Computed values

At the HSE level, a substitutional Br impurity at the Se site (Br_Se) (next to 3 In) in In4SnSe8 in R3m (1 out of 16) (remark: doubtful: it includes the strain energy of another functional's geometry) shows a ΔE_sub of -0.56 eV.
According to GGA-PBEsol, a substitutional Hf impurity at the Ta site (Hf_Ta) in tantalum phosphide (TaP) in I41md (1 out of 18) has a ΔE_sub of -0.35 eV.
At the r2SCAN+D3(BJ)-ATM level, a substitutional Bi impurity at the Si site (Bi_Si) (site 4 of 7) in Si7C3 in Cm (1 out of 21) (remark: doubtful: it includes the strain energy of another functional's geometry) shows a ΔE_sub of 2.11 eV.
According to rVV10, Br substituting for S (site 1 of 7) in Hf2Zr2S7Se in P3m1 (1 in 28) has a ΔE_sub of 0.10 eV.
At the HSE level, S substituting for N in MnCN2 in R-3m (1 in 16) (remark: doubtful: it includes the strain energy of another functional's geometry) shows a ΔE_sub of 3.61 eV.
At the PET-MAD-S 1.6 (machine-learned potential) level, a substitutional Al impurity at the Zn site (Al_Zn) in Pd9Cu2Zn in P4/mmm (1 out of 4) shows a ΔE_sub of -1.16 eV.
According to PET-OMat-S (machine-learned potential), a substitutional Sb impurity at the Se site (Sb_Se) (site 4 of 7) in ordered Pb3SnSe3.5Te0.5 in Pm (1 out of 14) has a ΔE_sub of 1.47 eV.
At the HSE level, a substitutional As impurity at the N site (As_N) (site 2 of 2) in orthorhombic beryllium silicon nitride in Pna21 (1 out of 32) shows a ΔE_sub of 6.61 eV.
At the HSE level, a substitutional Cd impurity at the Al site (Cd_Al) (site 1 of 2) in ordered In0.75Al0.25As in Pm (1 out of 4) (remark: doubtful: it includes the strain energy of another functional's geometry) shows a ΔE_sub of 1.59 eV.
At the GGA-PBEsol level, Au at a substitutional site (Au_Ru) in hcp ruthenium (1 out of 36) shows a ΔE_sub of 1.11 eV.
According to r²SCAN, Ta substituting for Ti in TiMnCu4Ga2 in P4/mmm (1 in 4) has a ΔE_sub of 1.08 eV.
According to DFT-LDA, a substitutional W impurity at the Nb site (W_Nb) in SrNbIr2Al in I-4m2 (1 out of 5) (remark: doubtful: it includes the strain energy of another functional's geometry) has a ΔE_sub of 0.89 eV.